Computed values

crystal; space group; case; functional; result
CaHgF4; P4/nmm; 2/2 superlattice; r²SCAN; "isotropic average of the lattice thermal conductivity tensor at 300 K 2.768 W/m-K; κL (⊥ c, 300 K) 3.125 W/m-K; κL,c(300 K) 2.053 W/m-K; mean phonon thermal conductivity κph at 300 K, excluding phonon-isotope scattering 2.771 W/m-K"
Ir2Cu2Ni; R-3m; -; r²SCAN; cell volume per atom 12.7 Å3/atom